In2Al4PSb5 [Cm, no. 8]
functional: PET-OMat-S (machine-learned potential)
volume per atom: 30.5 Å3/atom

Zr5Se4 [I4/m]
functional: r²SCAN+SOC
volume per atom: 22.2 Å3/atom

Mn4FePtPd4 [P4mm, no. 99]
functional: HSE06
remark: not the ground state
volume per atom: 15.3 Å3/atom

Ta3NbRu4 [I4/mmm, no. 139]
functional: PBEsol
volume per atom: 15.5 Å3/atom